DFT results

crystal & space group & functional & result \\
\hline
GdCeH$_{2}$Br$_{4}$ & #187 & r²SCAN+rVV10 & spin splitting between the valence band edges 1.82 eV; opposite-spin conduction band edge above the CBM 0.81 eV \\
AsLa$_{4}$NSe$_{2}$ & P2/m & r²SCAN+rVV10 & CIELAB lightness 52; a* (CIELAB colour) -9; yellowness (b*) -9; CIE 1976 a,b chroma 13 \\
tetragonal Tb$_{2}$Ge$_{2}$O$_{7}$ & - & DFT (r2SCAN) & average Bader charge of Tb 2.26 e; average Bader charge of Ge 2.48 e; average Bader charge of O -1.35 e \\
Zn$_{2}$InF$_{8}$ (zinc indium fluoride) & #2 & r²SCAN+rVV10 & Zn 3d electron count per atom (filled states) 9.8; zinc 3d band centre (filled states only, valence band top at zero) -3.90 eV; In 5s electron count per atom (filled states) 0.4; indium 5s band centre (filled states only, valence band top at zero) -4.85 eV; In 5p electron count per atom (filled states) 0.5; indium 5p band centre (filled states only, valence band top at zero) -3.09 eV \\
CuHfSnS$_{4}$ (copper hafnium tin sulfide) & #74 & DFT (r2SCAN) & plasma energy 2.44 eV; root-mean-square Fermi velocity 4.25 ×10⁵ m/s; λ × ρ$_{0}$ 38.5 ×10⁻¹⁶ Ω m²; lowest free-carrier plasma energy 1.84 eV; ħω_p (max) 3.10 eV; ρλ along the most favorable axis 27.5 ×10⁻¹⁶ Ω m² \\
HfCo$_{3}$Si$_{2}$ (hafnium cobalt silicide) & #191 & DFT (r2SCAN) & ρλ product along the least favorable axis 26.8 ×10⁻¹⁶ Ω m² \\
Ge(SO3)2 & P21/c & r²SCAN shifted to the HSE06 gap & real part of the refractive index for E ∥ b at 589 nm 1.74; n (λ = 589 nm, E nearly ⊥ ab) 1.75; refractive index at 589 nm for light polarized at 4° to a 1.82 \\
BaAsO$_{2}$Cl & #63 & r²SCAN with spin–orbit coupling & valence-band spin-splitting energy 0.00 meV; spin-splitting parameter α of the valence band 0.00 eV Å; energy separation of the spin-split conduction bands 0.00 meV; spin-splitting strength α in the conduction band 0.00 eV Å \\